DFT results

Crystal; Space group; Functional; Remark; Mean distance between the tantalum site and the 6 closest atoms [angstrom]
Mg5TaO6; C2/m; r2SCAN; doubtful: a missing or small moment may come from starting with too little spin, or none; 2.224
TaSb4; C2/c; PBEsol; -; 2.762